Compound  Space group  Method  Remark  net spin moment [μB/atom]  lab value
F5 Mn2  C2/m  PBE+U  -  0.00  -
delta-AlO(OH)  Pmn2_1  HSE06  -  0.00  -
Ca1 Ge2 Re2  I4/mmm  r2SCAN  -  0.00  -
As1 Pt1 Ti1  P-62m  r2SCAN+rVV10  -  0.00  -
Br5 Cl1 Ge1 Rb2  I4mm  HSE06+D3  -  0.00  -
Cu1 Na1 S1  Pnma  HSE06  -  0.00  -
As1 Mn2 Te1  I4/mmm  r2SCAN+rVV10  -  0.00  -
In1 Mn3  I4/mmm  r2SCAN  -  0.91  In1 Mn3 (gamma-brass (D8_2) type, I-43m): saturation moment per atom = 0.038 μB (77 K)
HgGa2CrCl8  P-1  r2SCAN+U  -  0.00  -
P2O5  Fdd2  r2SCAN+rVV10  -  0.00  -
Eu1 F5 Y1  P4/nbm  r2SCAN  the magnetic order is undecided  1.00  -
Sb3 Te1 U5  P6_3/mcm  PBE  -  1.60  -